DFT results

Task: estimate the DFT (PBEsol) result for boron-doped wurtzite AlN (4.17% of cation sites) ((0001) film, biaxial strain ε = -3%, one Al46B2N48 quasirandom cell, no domain walls) (remark: not checked against measurements).
Answer: piezoelectric coefficient e33 1.01 C m⁻², piezoelectric coefficient e31 -0.79 C m⁻², piezoelectric coefficient e15 -0.54 C m⁻² and effective e31 of a clamped film -1.04 C m⁻²

Task: estimate the DFT (PBEsol) result for scandium-doped wurtzite AlN (8.33% of cation sites) (zero external stress, random alloy modelled by one Al44Sc4N48 SQS, no domain walls).
Answer: piezoelectric coefficient e33 1.82 C m⁻², piezoelectric coefficient e31 -0.68 C m⁻², piezoelectric coefficient e15 -0.32 C m⁻² and effective e31 of a clamped film -1.38 C m⁻²

Task: estimate the DFT (r2SCAN) result for yttrium-doped wurtzite Al0.75Sc0.25N (8.33% of cation sites) ((0001) film, biaxial strain ε = -3%, one Al32Sc12Y4N48 quasirandom cell, no domain walls) (remark: not checked against measurements).
Answer: piezoelectric coefficient e33 1.54 C m⁻², piezoelectric coefficient e31 -0.79 C m⁻², piezoelectric coefficient e15 -0.53 C m⁻² and effective e31 of a clamped film -1.50 C m⁻²

Task: estimate the DFT (r2SCAN) result for the polar Pca2₁ phase of Hf0.5Zr0.5O2 with 12.5 cat.% Sc and compensating vacancies on 3.12% of O sites ((111) thin film under -2% epitaxial strain, equal biaxial, one Hf14Zr14Sc4O62 SQS supercell, single-domain, Cartesian 1 along the longest lattice vector of the polar cell, 3 along +P with fluorite as the zero of polarization) (remark: not checked against measurements; the polar phase is strongly distorted; functionals disagree widely).
Answer: piezoelectric coefficient e33 -0.06 C m⁻²

Q: What does r2SCAN+rVV10 give for scandium-doped wurtzite AlN (37.5% of cation sites) (zero external stress, random alloy modelled by one Al30Sc18N48 SQS, no domain walls)?
A: The piezoelectric coefficient e33 is 2.60 C m⁻², the piezoelectric coefficient e31 is -0.76 C m⁻², the piezoelectric coefficient e15 is -0.24 C m⁻² and the effective e31 of a clamped film is -2.63 C m⁻².

Task: estimate the DFT-LDA result for cadmium-doped wurtzite ZnO (25% of cation sites) ((0001) film, biaxial strain ε = +3%, one Zn36Cd12O48 quasirandom cell, no domain walls) (remark: not checked against measurements; the gap is narrow, which makes responses unsure).
Answer: piezoelectric coefficient e33 1.97 C m⁻², piezoelectric coefficient e31 -0.47 C m⁻², piezoelectric coefficient e15 -0.43 C m⁻² and effective e31 of a clamped film -1.97 C m⁻²

Task: estimate the DFT (PBEsol) result for gadolinium-doped wurtzite AlN (8.33% of cation sites) ((0001) film, biaxial strain ε = -2%, one Al44Gd4N48 quasirandom cell, no domain walls) (remark: not checked against measurements).
Answer: piezoelectric coefficient e33 1.29 C m⁻², piezoelectric coefficient e31 -0.74 C m⁻², piezoelectric coefficient e15 -0.52 C m⁻² and effective e31 of a clamped film -1.18 C m⁻²

Task: estimate the DFT (PBEsol) result for lanthanum-doped wurtzite Ga0.75Sc0.25N (2.08% of cation sites) (zero external stress, random alloy modelled by one Ga35Sc12LaN48 SQS, no domain walls) (remark: not checked against measurements).
Answer: piezoelectric coefficient e33 1.56 C m⁻², piezoelectric coefficient e31 -0.51 C m⁻², piezoelectric coefficient e15 -0.31 C m⁻² and effective e31 of a clamped film -1.23 C m⁻²

Q: What does DFT (r2SCAN) give for polar orthorhombic (Pca21) ZrO2 with La on 6.25% of the cation sites and Nb on 6.25% of the cation sites (stress-free, one quasi-random Zr28La2Nb2O64 cell, single domain, axis 1 the long one and 3 along the polarization as counted from fluorite) (remark: not checked against measurements)?
A: The piezoelectric coefficient e33 is -1.82 C m⁻², the piezoelectric coefficient e31 is -2.53 C m⁻², the piezoelectric coefficient e32 is -2.03 C m⁻², the piezoelectric coefficient e15 is -0.37 C m⁻² and the piezoelectric coefficient e24 is 0.80 C m⁻².

Task: estimate the DFT-LDA result for N-doped Pca2₁ HfO2 with N substituting on 3.12% of the anion sublattice and compensating O vacancies on 1.56% of O sites (unstressed Hf32O61N2 supercell, single-domain, long axis labelled 1, positive 3 along the polarization relative to the fluorite parent phase) (remark: not checked against measurements).
Answer: piezoelectric coefficient e33 -1.17 C m⁻², piezoelectric coefficient e31 -1.07 C m⁻², piezoelectric coefficient e32 -1.21 C m⁻², piezoelectric coefficient e15 -0.11 C m⁻² and piezoelectric coefficient e24 0.69 C m⁻²

Q: What does DFT (r2SCAN) give for strontium- and titanium-codoped wurtzite GaN, with 4.17% and 4.17% of cation sites occupied, respectively (zero external stress, random alloy modelled by one Ga44Sr2Ti2N48 SQS, no domain walls) (remark: not checked against measurements)?
A: The piezoelectric coefficient e33 is 0.78 C m⁻², the piezoelectric coefficient e31 is -0.36 C m⁻², the piezoelectric coefficient e15 is -0.28 C m⁻² and the effective e31 of a clamped film is -0.59 C m⁻².

Task: estimate the DFT (PBEsol) result for calcium- and hafnium-codoped wurtzite AlN, with 16.7% and 16.7% of cation sites occupied, respectively ((0001) film, biaxial strain ε = -1%, one Al32Ca8Hf8N48 quasirandom cell, no domain walls) (remark: not checked against measurements).
Answer: piezoelectric coefficient e33 1.61 C m⁻², piezoelectric coefficient e31 -0.79 C m⁻², piezoelectric coefficient e15 -0.41 C m⁻² and effective e31 of a clamped film -1.63 C m⁻²

Task: estimate the r2SCAN+rVV10 result for polar Pca2₁ HfO2 with cation-site fractions of 6.25% Ba and 6.25% Mo (σ = 0, Hf28Ba2Mo2O64 SQS (one configuration), monodomain, direction 1 = longest axis, direction 3 = +P defined from the fluorite structure) (remark: not checked against measurements).
Answer: piezoelectric coefficient e33 -2.33 C m⁻², piezoelectric coefficient e31 -3.57 C m⁻², piezoelectric coefficient e32 -1.99 C m⁻², piezoelectric coefficient e15 -0.34 C m⁻² and piezoelectric coefficient e24 0.67 C m⁻²

Q: What does r2SCAN+rVV10 give for polar orthorhombic (Pca21) HfO2 ((001) film at +2% biaxial strain, single domain, axis 1 the long one and 3 along the polarization as counted from fluorite) (remark: not checked against measurements)?
A: The piezoelectric coefficient e33 is -2.03 C m⁻², the piezoelectric coefficient e31 is -2.84 C m⁻², the piezoelectric coefficient e32 is -1.75 C m⁻², the piezoelectric coefficient e15 is -0.55 C m⁻² and the piezoelectric coefficient e24 is 0.45 C m⁻².

Q: What does DFT (r2SCAN) give for wurtzite AlN with Zn on 8.33% of the cation sites and Ta on 4.17% of the cation sites (stress-free, one quasi-random Al42Zn4Ta2N48 cell, single domain) (remark: not checked against measurements)?
A: The piezoelectric coefficient e33 is 1.52 C m⁻², the piezoelectric coefficient e31 is -0.55 C m⁻², the piezoelectric coefficient e15 is -0.29 C m⁻² and the effective e31 of a clamped film is -1.04 C m⁻².

Task: estimate the DFT-LDA result for the polar Pca2₁ phase of Hf0.5Zr0.5O2 with 6.25 cat.% Lu and compensating vacancies on 1.56% of O sites ((111) thin film under -2% epitaxial strain, equal biaxial, one Hf15Zr15Lu2O63 SQS supercell, single-domain, Cartesian 1 along the longest lattice vector of the polar cell, 3 along +P with fluorite as the zero of polarization) (remark: not checked against measurements).
Answer: piezoelectric coefficient e33 -1.91 C m⁻², piezoelectric coefficient e31 -0.54 C m⁻², piezoelectric coefficient e32 -1.57 C m⁻², piezoelectric coefficient e15 -0.02 C m⁻² and piezoelectric coefficient e24 0.80 C m⁻²